K4GdNp3O12 [Im-3m, no. 229] was studied in r2SCAN meta-GGA, where its electron density of states mass equals 6.5 m_e, its effective density of conduction states at 300 K equals 4.2e+20 per cm³, its distance to the next conduction band of its spin equals 0.00 eV, its hole mass equals 10 m_e, its hole density of states mass equals 6.9 m_e and its effective density of valence states at 300 K equals 4.5e+20 per cm³.

Within r2SCAN meta-GGA, BaMn2As2 (barium manganese arsenide) [I4/mmm, no. 139] is found to have an electron density of states mass of 0.64 m_e, an effective density of conduction states at 300 K of 1.3e+19 per cm³, a distance to the next conduction band of its spin of 0.05 eV, a hole mass of 0.95 m_e, a hole density of states mass of 1.7 m_e and an effective density of valence states at 300 K of 5.5e+19 per cm³.

C22H18CuN2O18Yb2 [P-1, no. 2] was studied in r2SCAN+rVV10, where its electron density of states mass equals 18 m_e, its effective density of conduction states at 300 K equals 1.9e+21 per cm³, its distance to the next conduction band of its spin equals 0.00 eV, its distance to the conduction bottom of the other spin equals 1.58 eV, its hole mass equals 35 m_e and its hole density of states mass equals 7.1 m_e.

Within r2SCAN meta-GGA, CaFeOS [P6_3mc, no. 186] is found to have an electron density of states mass of 2.1 m_e, an effective density of conduction states at 300 K of 7.5e+19 per cm³, a distance to the next conduction band of its spin of 0.00 eV, a hole mass of 8.4 m_e, a hole density of states mass of 6.9 m_e and an effective density of valence states at 300 K of 4.5e+20 per cm³.

Ba2Ti6O13 [C2/m, no. 12] was studied in r2SCAN+U, where its electron density of states mass equals 8.0 m_e, its effective density of conduction states at 300 K equals 5.6e+20 per cm³, its distance to the next conduction band of its spin equals 0.01 eV, its hole mass equals 15 m_e, its hole density of states mass equals 11 m_e and its effective density of valence states at 300 K equals 9.4e+20 per cm³.

Within r2SCAN+rVV10, C26H24CoN2O12 [P-1, no. 2] is found to have an electron density of states mass of 5.1 m_e, an effective density of conduction states at 300 K of 2.9e+20 per cm³, a distance to the next conduction band of its spin of 0.04 eV, a distance to the conduction bottom of the other spin of 0.11 eV, a hole density of states mass of 14 m_e and an effective density of valence states at 300 K of 1.3e+21 per cm³.

Na2LiGaF6 [P21/c] was studied in r2SCAN meta-GGA, where its electron density of states mass equals 0.64 m_e, its effective density of conduction states at 300 K equals 1.3e+19 per cm³, its distance to the next conduction band equals 1.97 eV, its hole mass equals 16 m_e, its hole density of states mass equals 32 m_e and its effective density of valence states at 300 K equals 4.6e+21 per cm³.

Na2MgSnBr6 [R3, no. 146] was studied in r2SCAN+rVV10, where its electron density of states mass equals 2.2 m_e, its effective density of conduction states at 300 K equals 8.4e+19 per cm³, its distance to the next conduction band equals 0.47 eV, its hole mass equals 5.4 m_e, its hole density of states mass equals 11 m_e and its effective density of valence states at 300 K equals 9.3e+20 per cm³.

C16H13Br2NO [P2_1/m, no. 11] was studied in r2SCAN+rVV10, where its electron density of states mass equals 4.0 m_e, its effective density of conduction states at 300 K equals 2e+20 per cm³, its distance to the next conduction band equals 0.08 eV, its hole mass equals 4.7 m_e, its hole density of states mass equals 5.6 m_e and its effective density of valence states at 300 K equals 3.3e+20 per cm³.

Within r2SCAN+rVV10, C4H10N4Si [P21] is found to have an electron density of states mass of 17 m_e, an effective density of conduction states at 300 K of 1.7e+21 per cm³, a distance to the next conduction band of 0.00 eV, a hole mass of 17 m_e, a hole density of states mass of 20 m_e and an effective density of valence states at 300 K of 2.3e+21 per cm³.

C13H9ClO2 [P-1, no. 2] was studied in r2SCAN+rVV10, where its electron density of states mass equals 6.2 m_e, its effective density of conduction states at 300 K equals 3.9e+20 per cm³, its distance to the next conduction band equals 0.01 eV, its hole mass equals 11 m_e, its hole density of states mass equals 11 m_e and its effective density of valence states at 300 K equals 8.6e+20 per cm³.

Sr2Np2N5 [Ima2, no. 46] was studied in r2SCAN meta-GGA, where its electron density of states mass equals 8.2 m_e, its effective density of conduction states at 300 K equals 5.9e+20 per cm³, its distance to the next conduction band of its spin equals 0.00 eV, its hole mass equals 7.4 m_e, its hole density of states mass equals 6.8 m_e and its effective density of valence states at 300 K equals 4.5e+20 per cm³.

Within r2SCAN meta-GGA, Rb2CuCl2F4 [I4/mmm, no. 139] is found to have an electron density of states mass of 3.8 m_e, an effective density of conduction states at 300 K of 1.8e+20 per cm³, a distance to the next conduction band of its spin of 0.68 eV, a hole density of states mass of 29 m_e, an effective density of valence states at 300 K of 4e+21 per cm³ and a distance to the next valence band of its spin of 0.89 eV.

Sr3SnN [C2/m, no. 12] was studied in r2SCAN+rVV10, where its electron density of states mass equals 0.40 m_e, its effective density of conduction states at 300 K equals 6.2e+18 per cm³, its distance to the next conduction band equals 0.76 eV, its hole mass equals 0.49 m_e, its hole density of states mass equals 0.56 m_e and its effective density of valence states at 300 K equals 1.1e+19 per cm³.

Within r2SCAN+rVV10, CsLuTe2 [P6_3/mmc, no. 194] is found to have an electron density of states mass of 1.1 m_e, an effective density of conduction states at 300 K of 2.9e+19 per cm³, a distance to the next conduction band of 0.21 eV, a hole mass of 0.61 m_e, a hole density of states mass of 2.3 m_e and an effective density of valence states at 300 K of 8.7e+19 per cm³.

Within r2SCAN meta-GGA, Sr3SeF3 [R-3, no. 148] is found to have an electron density of states mass of 1.7 m_e, an effective density of conduction states at 300 K of 5.5e+19 per cm³, a distance to the next conduction band of 0.49 eV, a hole mass of 3.9 m_e, a hole density of states mass of 10 m_e and an effective density of valence states at 300 K of 8.3e+20 per cm³.

Within r2SCAN+rVV10, K3Na2I5 [Immm, no. 71] is found to have an electron density of states mass of 0.32 m_e, an effective density of conduction states at 300 K of 4.4e+18 per cm³, a distance to the next conduction band of 1.00 eV, a hole mass of 2.7 m_e, a hole density of states mass of 3.0 m_e and an effective density of valence states at 300 K of 1.3e+20 per cm³.

Within r2SCAN meta-GGA, Ca3Sc2NpN6 [C2/m] is found to have an electron density of states mass of 3.0 m_e, an effective density of conduction states at 300 K of 1.3e+20 per cm³, a distance to the next conduction band of its spin of 0.08 eV, a distance to the conduction bottom of the other spin of 0.04 eV, a hole density of states mass of 22 m_e and an effective density of valence states at 300 K of 2.6e+21 per cm³.

Within r2SCAN meta-GGA, Dy3WO6(BO3) [P6_3, no. 173] is found to have an electron density of states mass of 2.7 m_e, an effective density of conduction states at 300 K of 1.1e+20 per cm³, a distance to the next conduction band of 0.22 eV, a hole mass of 3.3 m_e, a hole density of states mass of 6.1 m_e and an effective density of valence states at 300 K of 3.8e+20 per cm³.

TlBiTeSe [R3m] was studied in r2SCAN+rVV10, where its electron density of states mass equals 0.14 m_e, its effective density of conduction states at 300 K equals 1.3e+18 per cm³, its distance to the next conduction band equals 0.86 eV, its hole mass equals 0.19 m_e, its hole density of states mass equals 0.17 m_e and its effective density of valence states at 300 K equals 1.8e+18 per cm³.

SrAgF4 [I4/mcm] was studied in r2SCAN meta-GGA, where its electron density of states mass equals 28 m_e, its effective density of conduction states at 300 K equals 3.6e+21 per cm³, its distance to the next conduction band of its spin equals 0.00 eV, its hole density of states mass equals 26 m_e, its effective density of valence states at 300 K equals 3.2e+21 per cm³ and its distance to the next valence band of its spin equals 0.00 eV.

Within r2SCAN+U, CeTaO4 [I41/a] is found to have an electron density of states mass of 20 m_e, an effective density of conduction states at 300 K of 2.3e+21 per cm³, a distance to the next conduction band of its spin of 0.00 eV, a distance to the conduction bottom of the other spin of 0.37 eV, a hole mass of 23 m_e and a hole density of states mass of 9.2 m_e.

C2H4AgN3S2 [P21/c] was studied in r2SCAN+rVV10, where its electron density of states mass equals 3.5 m_e, its effective density of conduction states at 300 K equals 1.7e+20 per cm³, its distance to the next conduction band equals 0.00 eV, its hole mass equals 1.5 m_e, its hole density of states mass equals 3.0 m_e and its effective density of valence states at 300 K equals 1.3e+20 per cm³.

Within r2SCAN+rVV10, SrAs2 [P2_1/c, no. 14] is found to have an electron density of states mass of 0.60 m_e, an effective density of conduction states at 300 K of 1.2e+19 per cm³, a distance to the next conduction band of 0.14 eV, a hole mass of 0.79 m_e, a hole density of states mass of 1.3 m_e and an effective density of valence states at 300 K of 3.7e+19 per cm³.